Simulation summary

[revPBE] ordered Al0.5Ga0.5P (space group Ima2) (remark: doubtful: it includes the strain energy of another functional's geometry): ΔE relative to the P-4m2 configuration = -0.330 meV per atom